Relaxed structures from a DFT study of Mg on Si's site next to Zr on Si's site in SiO2 (P3221)

They can include metastable forms, forms that only their symmetry keeps from distorting, and reference structures, such as a clean host or a free molecule. Many lattices were held, and may come from another functional. Learned potentials proposed many of the starting structures, and made any amorphous part.

A supercell with the defect (1 Mg, 96 O, 46 Si and 1 Zr atoms, charge -2), relaxed in r2SCAN:
144
Lattice="-12.2981 4.2602 0 -2.4596 -12.7805 0 7.3788 4.2602 10.8321" pbc="T T T"
Si -3.588 -6.286 0.02
Si -10.976 -1.952 0.005
Si -8.569 2.244 0.041
Si -8.574 -6.245 0.09
O -11.977 -6.24 0.481
O -4.646 -10.264 0.646
O -4.55 -1.762 0.588
O -9.487 -1.66 0.552
O -11.985 2.596 0.563
O -7.102 -5.995 0.705
O -2.147 -6.001 0.677
O -7.119 2.479 0.707
O -2.175 -11.038 1.14
O -2.125 -2.487 1.135
O -7.007 -2.424 1.127
O -4.621 -6.784 1.164
O -11.968 -2.407 1.194
O -9.587 1.774 1.203
O -4.64 1.789 1.177
O -9.562 -6.769 1.262
Si -8.499 -2.234 1.711
Si -3.621 -10.754 1.797
Si -11.104 -6.697 1.769
Si -6.065 -6.514 1.83
Si -3.576 -2.238 1.793
Si -11.082 1.995 1.768
Si -1.122 -6.435 1.879
Si -6.087 2.001 1.855
O -9.032 -3.64 2.225
O -11.595 -8.141 2.33
O 0.577 -3.636 2.28
O -1.63 -7.867 2.434
O -6.6 -7.892 2.476
O -4.122 -3.6 2.464
O -6.566 0.62 2.526
O -1.672 0.66 2.485
O -3.508 -9.617 2.937
O -11.321 -5.656 2.95
O -8.439 -1.151 2.911
O -3.551 -1.084 2.928
O -5.945 -5.405 2.992
O -1.189 -5.3 3.019
O 1.242 -1.22 3.006
O -6.013 3.139 3.005
Si -7.555 -8.478 3.642
Si -2.535 -8.507 3.6
Si -5.02 -4.256 3.643
Si -0.277 -4.074 3.618
Si -2.656 0.064 3.621
Si -10.053 4.161 3.582
Zr -10.277 -4.144 3.692
Si -7.529 -0.057 3.65
O -1.307 -2.848 4.035
O 0.834 -7.059 4.079
O 1.355 1.078 4.234
O -3.615 1.235 4.193
O -3.461 -7.372 4.27
O -8.497 -7.327 4.259
O -5.982 -3.155 4.314
O -8.479 1.077 4.284
O -1.626 -9.189 4.746
O -9.104 3.57 4.749
O -4.071 -4.882 4.79
O -6.581 -0.67 4.806
O -4.157 3.705 4.824
O 0.625 -4.265 4.879
O -1.804 -0.486 4.88
O -9.111 -4.881 5.136
Si -3.5 -6.252 5.436
Si -1.221 -1.927 5.364
Si -8.601 2.197 5.431
Si 1.337 2.208 5.392
Si -3.643 2.295 5.417
Si -8.523 -6.296 5.524
Mg 1.261 -5.889 5.539
Si -6.036 -2.032 5.481
O -9.184 -1.825 5.825
O -7.001 -6.144 6.045
O -4.537 -1.744 6.022
O 0.236 -1.667 6.022
O 2.818 2.394 6.016
O -2.059 -5.983 6.077
O -7.15 2.474 6.088
O -2.176 2.465 6.066
O -4.518 -6.798 6.58
O -2.132 -2.52 6.576
O 2.677 -2.531 6.59
O -4.653 1.775 6.564
O 0.31 1.763 6.57
O -7.015 5.834 6.677
O -6.876 -2.543 6.758
O 0.394 -6.674 7.019
Si -8.459 -2.281 7.134
Si -5.988 -6.608 7.201
Si -3.587 -2.266 7.221
Si 1.193 -2.274 7.179
Si 3.803 1.931 7.223
Si -6.109 1.997 7.224
Si -1.152 1.978 7.225
Si -1.12 -6.486 7.33
O -1.829 -7.864 7.837
O -4.07 4.794 7.843
O -9.026 -3.622 7.866
O -4.142 -3.634 7.872
O 0.615 -3.615 7.854
O -6.582 0.608 7.875
O -1.662 0.601 7.896
O 3.229 0.569 7.868
O 3.822 -5.416 8.344
O 3.844 3.103 8.333
O -5.952 -5.494 8.364
O 1.318 -1.163 8.367
O -3.535 -1.143 8.387
O -6.03 3.128 8.377
O -1.111 3.08 8.406
O -1.319 -5.357 8.518
Si 2.288 -8.491 8.97
Si -5.08 -4.307 9.005
Si -0.265 -4.263 9.05
Si -7.534 -0.049 9.007
Si 2.282 -0.05 9.017
Si -5.069 4.264 8.999
Si -0.193 4.255 9.03
Si -2.618 0.001 9.059
O -6.115 -3.237 9.624
O -5.983 5.44 9.615
O 1.34 -7.416 9.708
O 3.871 -3.158 9.703
O 1.383 1.129 9.653
O -3.555 1.155 9.692
O -1.129 -3.099 9.762
O -1.143 5.336 9.759
O -6.574 -0.689 10.144
O 0.843 3.658 10.124
O -4.141 -4.903 10.182
O 0.748 -4.886 10.157
O 3.219 -0.671 10.18
O -1.715 -0.615 10.246
O -4.156 3.665 10.179
O 5.664 3.66 10.155
Si 1.274 -6.259 10.82
Si -6.105 -2.097 10.764
Si 1.364 2.286 10.783
Si 6.227 2.3 10.783
